ZrTiMo in P3m1 was studied in r2SCAN+rVV10, where its enthalpy of formation equals 0.02 eV/atom.

LiTaOsGe in F-43m was studied in MS2, where its enthalpy of formation equals -0.34 eV/atom.

Within LDA, chalcopyrite CdSnAs2 is found to have an enthalpy of formation of -0.09 eV/atom. Measurements on CdSnAs2 (I-42d) find a formation enthalpy of -60.7 kJ/mol.

InGa5N6 in P3m1, No. 156 was studied in PBEsol, where its enthalpy of formation equals -0.44 eV/atom.

Ag2CaPbBr6 in R3, No. 146 was studied in SCAN (remark: doubtful: it includes the strain energy of another functional's geometry), where its enthalpy of formation equals -1.24 eV/atom.

LiAlS2 in R-3m, No. 166 was studied in PET-MAD-S 1.6 (machine-learned potential), where its enthalpy of formation equals -1.44 eV/atom.

Within r2SCAN, MgSn2S2Se in I4/mmm, No. 139 is found to have an enthalpy of formation of -0.75 eV/atom.

Within r2SCAN, HfZr2S6 in P-31m (remark: doubtful: it includes the strain energy of another functional's geometry) is found to have an enthalpy of formation of -1.82 eV/atom.

Sc2HfAu2 in P-3m1, No. 164 was studied in PBEsol, where its enthalpy of formation equals -0.43 eV/atom.

Within OFR2, TiWRu2 in Cmcm, No. 63 (remark: doubtful: it includes the strain energy of another functional's geometry) is found to have an enthalpy of formation of -0.28 eV/atom.

Within mBEEF, Y2InCu3 in P4mm, No. 99 (remark: doubtful: it includes the strain energy of another functional's geometry) is found to have an enthalpy of formation of -0.24 eV/atom.

NbAlC in P4/nmm was studied in AM05 (remark: doubtful: it includes the strain energy of another functional's geometry), where its enthalpy of formation equals -0.26 eV/atom.